1. InGaZnO$_{4}$ in the amorphous phase, Ga atom (neighbours O at 1.90, 1.90, 1.91 and 1.96 Å; H at 1.90 Å; nearest metal Ga at 3.10 Å; 1.9 Å from the defect) at an O vacancy holding one H (charge +1; as H on metal; the missing O was bonded to 1 In and 2 Ga; nearest metals Ga at 1.9 Å, Ga at 2.1 Å, In at 2.3 Å, Zn at 2.8 Å and Zn at 3.1 Å): LAK on r²SCAN geometries (remark: such values missed their lab check; a learned potential made the glass; includes a lasting rearrangement of the glass) ⁷¹Ga quadrupolar coupling constant C_Q 11.9 MHz, electric field gradient asymmetry parameter 0.58
2. amorphous SiO2 with 4.1 OH per nm², etch step (*O)3SiF + NH3(g) → (*O)2SiF(NH2) + *OH (NH3 breaking the Si-O back bond), at the Si that starts bonded to F at 1.58, O at 1.60, O at 1.61 and O at 1.63 Å, whose 1.61 Å bond breaks, 1.45 nm² cell: transition-state theory on HSE06-D3(BJ)//r²SCAN+rVV10 with a CCSD(T) cluster correction (remark: r2SCAN+rVV10 missed its lab check on barriers; a higher saddle may lie on the way; one patch of a glass that a learned potential made; one site of one small amorphous model; the reference surface relaxed to a lower form; the surface is metastable, as it has a lower form) log10(r/s⁻¹) for barrier crossing per vacant site from the gas at 1 Torr and 25 °C -8.8, log10(r/s⁻¹) for barrier crossing per vacant site from the gas at 1 Torr and 250 °C -4.3, log10(r/s⁻¹) for barrier crossing per vacant site from the gas at 1 Torr and 600 °C -1.9, log10 of the rate constant in s⁻¹ for reaction from the adsorbed state at 25 °C -8.1, log10 of the rate constant in s⁻¹ for reaction from the adsorbed state at 250 °C 0.4, log10 of the rate constant in s⁻¹ for reaction from the adsorbed state at 600 °C 4.9
3. amorphous HfO2 with 6.7 OH per nm², reaction C5H13O3Si* + H* → C5H14O3Si at a full inhibitor layer of trimethoxy(propyl)silane (bound by Si(nPr)(OMe)3 + H* → SiC5H13O2* + CH4O; 2.5 per nm²), 1.19 nm² cell: r²SCAN+rVV10 (remark: one patch of a glass that a learned potential made) H–O separation at the saddle point for the bond that forms 1.17 Å, d$_{TS}$(O–H) of the bond cleaved in the reaction 1.25 Å, shorter of the two scissile oxygen–hafnium bond distances at the transition state 2.57 Å, longer of the two scissile O–Hf bond lengths in the TS geometry 3.75 Å, lower bound on the imaginary frequency of the transition state 395 cm⁻¹, ZPE correction to the barrier -0.13 eV
4. hcp-Ru STGB (10$\bar{1}$1)[1$\bar{2}$10] with C solute, substituting on the most compressed Ru site, one solute atom per 0.66 nm²: r2SCAN meta-GGA (remark: this method missed its lab check) segregation energy with respect to the interstitial solute in bulk Ru (negative if bound) 0.94 eV
5. reaction NbO(OH)₃(g) + e⁻ → NbO(OH)₂⁺(g) + OH(g) + 2e⁻: ωB97M-V//ωB97X-D3(BJ) (remark: not checked against measurements) thermodynamic threshold (T = 0 K) 12.73 eV
6. Cu-for-Ni substitution at the Σ7 (321)[$\bar{1}$11] STGB of CsCl-type NiAl, one solute atom per 0.92 nm²: DFT (PBEsol) (remark: not checked against measurements) segregation energy at the most stable site, relative to a substitutional site in bulk NiAl (negative = favorable segregation) -0.29 eV
7. amorphous Ru$_{50}$Ta$_{50}$ with one Ru atom replaced by Y, mean over sites: PBEsol on r²SCAN geometries (remark: not checked against measurements; a learned potential made the glass; some hops end in hardly any well; only 2 sites gave a value; sites were chosen for an easy hop of the host's atom) migration barrier into a neighboring Ru vacancy 0.04 eV
8. the aqueous equilibrium [Al(C2H6O7P2)(H2O)5]⁺ ⇌ [Al(C2H5O7P2)(H2O)4] + H2O + H⁺, ligand, in any protonation state: 1-hydroxyethane-1,1-diphosphonate: PBE0-D3(BJ)/SMD//B3LYP-D4 with no outer waters and a literature proton hydration energy (remark: the same calculation in ωB97M-V/SMD missed its lab check; the method's mean absolute error on like measurements is 4.1 log units) pK_a at 25 °C -0.6
9. amorphous Si$_{3}$N$_{4}$ surface with 4.3 NH$_{2}$ nm⁻² and 4.3 NH nm⁻², reaction N-H* + Hf(NMe2)4 → N-Hf(NMe2)3* + HNMe2 (Hf(NMe2)4 = tetrakis(dimethylamido)hafnium) at a full inhibitor layer of butylamine (bound by BuNH2 → C4H11N*; 1.7 per nm²), less one molecule per cell,, 1.16 nm² cell, gas at 10 Pa: transition-state theory on r²SCAN+rVV10 (remark: not checked against measurements; its edge-sharing tetrahedra may be unusually reactive; one patch of a glass that a learned potential made; the slab has a lower form; with estimated vibrations) Arrhenius activation energy at 250 °C, relative to the adsorbed state 0.38 eV, log10 A (s⁻¹), reaction from the adsorbed state, 250 °C 13.1, base-10 logarithm of the unimolecular rate constant from the adsorbed state in s⁻¹ at 250 °C 9.5, decadic logarithm of the reaction probability per incident molecule at 250 °C -0.6
10. dissociation of adsorbed SiH$_{3}$F into SiH$_{3}$* and F* on Si-terminated C54 TiSi$_{2}$(111): harmonic transition-state theory on RPBE//rev-vdW-DF2 (remark: the saddle has no imaginary mode on a rigid slab) log10 of the rate constant of the forward reaction in s⁻¹ at 200 °C 6.2, log10 of the rate constant of the forward reaction in s⁻¹ at 300 °C 7.2, log10 of the rate constant of the forward reaction in s⁻¹ at 400 °C 7.9, lg(k$_{rev}$/s⁻¹) at 300 °C, site-normalised, unit coverages 6.7, log₁₀ of the surface reaction probability per collision from the gas phase at 300 °C -9.5
11. interstitial Hf in amorphous W$_{2}$N, relaxed from the largest voids, mean over sites: r2SCAN meta-GGA (remark: this method missed its lab check; a learned potential made the glass; single hops understate the barrier to diffusion) activation energy of the lowest-barrier elementary jump 2.26 eV, solution energy at the transition state of the lowest-barrier hop (bulk Hf reference) 0.83 eV
12. sapphire (alumina), Fe substitutional on Al, net spin 2 μB at charge +1 and 3 μB at charge 0, in a metastable form at charge 0: HSE06 hybrid DFT (remark: a lower electronic state was found; such barriers missed their lab check, and real ones can be far lower) classical hole-capture energy barrier from the crossing of the configuration-coordinate curves, initial charge 0 0.17 eV, hole capture barrier from Marcus theory (initial charge state 0) 0.09 eV
13. cubic boron arsenide, F substitutional on As, charge -1, 1 unpaired electron, F relaxed off the site, no free-carrier scattering, 1e20 defects/cm³, 300 K, relaxation-time approximation: PBEsol (partly with r²SCAN force constants) + T-matrix and Boltzmann transport (remark: the same calculation in r2SCAN missed its lab check on dopants that give free carriers; leaves out scattering by the defect's spin or reorientation) frequency below which phonons contribute 50% of κ$_{L}$ 1.7 THz, phonon mean free path ℓ at which the normalised accumulated κ is 50% 730 nm
14. the reaction SiN(CH3)2* → N(CH3)2* + Si* on Si-terminated MnP-type RhSi(011) (axes b < a < c): optB88-vdW//rev-vdW-DF2 (remark: not checked against measurements) energy change of the surface reaction, each species adsorbed on its own -0.10 eV
15. gas-phase reaction LiEt → LiH + C2H4: transition-state theory on ωB97M(2)//PBE0-D3(BJ) (remark: not checked against measurements; the saddle lies below the separated products) log10 of the HPL rate constant k∞ in s⁻¹ at 200 °C 3.6, log10 of the HPL rate constant k∞ in s⁻¹ at 300 °C 5.2, log10 of the HPL rate constant k∞ in s⁻¹ at 400 °C 6.4
16. freestanding ($\bar{1}$01)-oriented monoclinic ZrO$_{2}$ (P21/c) thin film with a thickness of 8 cation layers, with 1 × (O replaced by NH) on each face per 35 Å² cell: r²SCAN+rVV10 (remark: not checked against measurements; sensitive to the arrangement of H) magnitude of the vacuum-level offset between the two faces 0.00 eV, ΔIP vs. bare film (bulk VBM reference, mean of both surfaces) -0.35 eV
17. fcc Rh(001)/N/fcc Rh(001) junction with 6.9 N atoms per nm², listed from the bottom up, close-packed rows parallel: PBEsol + Landauer transport (remark: the same calculation in r2SCAN missed its lab check on sharp joins of pure metals; an idealized interface) Sharvin-corrected specific resistance 0.495 fΩ m², average probability of electron reflection 53.8 %, areal Landauer conductance 1.087 ×10¹⁵ S/m²
18. Heusler YPd2Pb (space group Fm-3m), r2SCAN structure: DFT (PBEsol) (remark: the lattice has imaginary phonons at 295 K in one or more functionals) average Fermi velocity 6.56 ×10⁵ m/s
19. oxygen–technetium neutral-atom pair in isolation, lowest electronic state found, relative to the separate atoms: scalar-relativistic LDA (remark: not checked against measurements) interaction energy ΔE$_{int}$ at 0.45 Å 931.7 eV, interaction energy ΔE$_{int}$ at 0.5 Å 690.5 eV, interaction energy ΔE$_{int}$ at 0.6 Å 380.8 eV, interaction energy ΔE$_{int}$ at 0.7 Å 205.1 eV, interaction energy ΔE$_{int}$ at 0.8 Å 109.8 eV, interaction energy ΔE$_{int}$ at 0.9 Å 58.23 eV
20. elementary step WBr₅* + Zn* → WBr₄* + ZnBr* on W(110): harmonic transition-state theory on optB88-vdW//rev-vdW-DF2 (remark: the same calculation in rev-vdW-DF2 missed its lab check on barriers; only an estimate, as no saddle converged) log10(k$_{f}$/s⁻¹) at 200 °C, per site at unit coverages 10.4, log10(k$_{f}$/s⁻¹) at 300 °C, per site at unit coverages 10.7, log10(k$_{f}$/s⁻¹) at 400 °C, per site at unit coverages 11.0, lg(k$_{rev}$/s⁻¹) at 300 °C, site-normalised, unit coverages 4.7
21. gas-phase reaction CH3CH2OH + SiH(OSiH3)3 → H2 + Si(OSiH3)3(OCH2CH3), second reactant: a molecular model of a hydride; surface modeled: silica: PBE0-D3(BJ)//ωB97X-D3(BJ) (remark: not checked against measurements) ΔH‡ (298 K, singlet path, vs. separated reactants) 99.1 kJ mol⁻¹
22. product complex of the gas-phase ligand exchange SiH3N(CH3)2 + Zn(C2H5)2 → SiH2(CH2CH3)(N(CH3)2) + ZnH(C2H5), singlet: ωB97X-D3(BJ) ΔS with respect to the free reactants at 298 K and 1 bar -197.1 J/(mol K), internuclear distance R(N–Zn) of the additional bond between the two reactant fragments 2.29 Å, bond order (Mayer) of the additional N···Zn bonding interaction between the reactants 0.19, Hirshfeld charge of the first reactant fragment -0.01 e
23. (10$\bar{1}$1) twin in TaN (WC prototype): DFT (PBEsol) (remark: not checked against measurements) grain boundary energy 1.628 J m-2
24. initially clean Ag(100) after adsorption of 18.1 Cl atoms per nm², 1.33 nm² cell: r²SCAN+rVV10 (remark: a rebuilt layer, which a real surface needn't reach) mean q$_{Bader}$(Ag) before modification, lifted surface Ag bonded to 4 added Cl atoms -0.02 e, mean Bader charge on the modified surface, lifted Ag bonded to 4 added Cl 0.58 e, bond length d$_{avg}$ before modification (unbroken backbonds to Ag neighbors, lifted surface Ag coordinated to 4 added Cl) 2.883 Å, ⟨d_Ag–Ag⟩ of intact back bonds on the modified surface (lifted surface Ag bearing 4 added Cl) 3.034 Å